{"formula": "Y12MgCu6", "sg": "Im-3", "xc": "r2SCAN meta-GGA", "unscreened Drude plasma energy [eV]": 1.33, "energy of the lowest plasmon mode [eV]": 12.07, "negative of the ratio of the real to the imaginary part of the permittivity at 633 nm": 0.27, "opaque-surface solar absorptance α_sol [%]": 40, "light transmittance τv of a 10 nm layer [%]": 31, "average imaginary part of the interband relative permittivity (800–2500 nm)": 47}
{"formula": "Pd6AuZn2", "sg": "P4_2/mnm", "xc": "r2SCAN meta-GGA", "unscreened Drude plasma energy [eV]": 4.14, "lowest of the three principal unscreened plasma energies [eV]": 2.99, "negative of the ratio of the real to the imaginary part of the permittivity at 633 nm": 0.42, "opaque-surface solar absorptance α_sol [%]": 35, "light transmittance τv of a 10 nm layer [%]": 25, "hyperbolic bandwidth [eV]": 0.00}
{"formula": "Ca2GaGe2", "sg": "P4/mbm", "xc": "r2SCAN meta-GGA", "unscreened Drude plasma energy [eV]": 3.87, "lowest of the three principal unscreened plasma energies [eV]": 3.12, "energy of the lowest plasmon mode [eV]": 13.16, "negative of the ratio of the real to the imaginary part of the permittivity at 633 nm": 0.12, "opaque-surface solar absorptance α_sol [%]": 45, "light transmittance τv of a 10 nm layer [%]": 25}
{"formula": "Y2TiRh5B2", "sg": "P4/mbm", "xc": "r2SCAN meta-GGA", "unscreened Drude plasma energy [eV]": 3.41, "lowest of the three principal unscreened plasma energies [eV]": 1.88, "energy of the lowest plasmon mode [eV]": 12.94, "opaque-surface solar absorptance α_sol [%]": 47, "light transmittance τv of a 10 nm layer [%]": 27, "hyperbolic bandwidth [eV]": 0.00}
{"formula": "ZrTiNi2Cu2Al2", "sg": "P-4m2", "xc": "r2SCAN meta-GGA", "unscreened Drude plasma energy [eV]": 3.36, "lowest of the three principal unscreened plasma energies [eV]": 3.31, "energy of the lowest plasmon mode [eV]": 15.62, "opaque-surface solar absorptance α_sol [%]": 48, "light transmittance τv of a 10 nm layer [%]": 30, "hyperbolic bandwidth [eV]": 0.00}
{"formula": "Ca2Rh5AlSi2", "sg": "P4/mbm", "xc": "r2SCAN meta-GGA", "unscreened Drude plasma energy [eV]": 2.93, "lowest of the three principal unscreened plasma energies [eV]": 2.69, "energy of the lowest plasmon mode [eV]": 13.39, "opaque-surface solar absorptance α_sol [%]": 47, "light transmittance τv of a 10 nm layer [%]": 29, "hyperbolic bandwidth [eV]": 0.00}
{"formula": "YScZn17", "sg": "R3m", "xc": "r2SCAN meta-GGA", "unscreened Drude plasma energy [eV]": 4.32, "lowest of the three principal unscreened plasma energies [eV]": 4.26, "energy of the lowest plasmon mode [eV]": 12.60, "opaque-surface solar absorptance α_sol [%]": 36, "light transmittance τv of a 10 nm layer [%]": 14, "hyperbolic bandwidth [eV]": 0.00}
{"formula": "La2CuS4", "sg": "P2_1/m", "xc": "r2SCAN meta-GGA", "unscreened Drude plasma energy [eV]": 2.93, "lowest of the three principal unscreened plasma energies [eV]": 0.06, "energy of the lowest plasmon mode [eV]": 15.58, "interband absorption onset energy [eV]": 1.19, "opaque-surface solar absorptance α_sol [%]": 67, "light transmittance τv of a 10 nm layer [%]": 69}
{"formula": "Sr6Au5As", "sg": "Immm", "xc": "r2SCAN meta-GGA", "unscreened Drude plasma energy [eV]": 3.21, "lowest of the three principal unscreened plasma energies [eV]": 2.61, "energy of the lowest plasmon mode [eV]": 9.73, "negative of the ratio of the real to the imaginary part of the permittivity at 633 nm": 0.28, "opaque-surface solar absorptance α_sol [%]": 47, "light transmittance τv of a 10 nm layer [%]": 44}
{"formula": "Co2Al3", "sg": "I4/mmm", "xc": "r2SCAN meta-GGA", "unscreened Drude plasma energy [eV]": 3.74, "lowest of the three principal unscreened plasma energies [eV]": 1.46, "energy of the lowest plasmon mode [eV]": 19.68, "opaque-surface solar absorptance α_sol [%]": 51, "light transmittance τv of a 10 nm layer [%]": 25, "hyperbolic bandwidth [eV]": 0.00}
{"formula": "Sc8CP3S4", "sg": "R-3m", "xc": "r2SCAN meta-GGA", "unscreened Drude plasma energy [eV]": 4.26, "lowest of the three principal unscreened plasma energies [eV]": 3.95, "energy of the lowest plasmon mode [eV]": 1.40, "transparency window width above the plasmon energy [eV]": 0.00, "opaque-surface solar absorptance α_sol [%]": 60, "light transmittance τv of a 10 nm layer [%]": 49}
{"formula": "Sc11Rh4Al9", "sg": "Cmmm", "xc": "r2SCAN meta-GGA", "unscreened Drude plasma energy [eV]": 2.63, "lowest of the three principal unscreened plasma energies [eV]": 1.40, "energy of the lowest plasmon mode [eV]": 13.72, "negative of the ratio of the real to the imaginary part of the permittivity at 633 nm": 0.08, "opaque-surface solar absorptance α_sol [%]": 42, "light transmittance τv of a 10 nm layer [%]": 24}